With PBEsol+D3(BJ), we obtain for GaAlP<sub>2</sub>N<sub>4</sub> in #25 a computed band gap E<sub>g</sub> of 0.0 eV.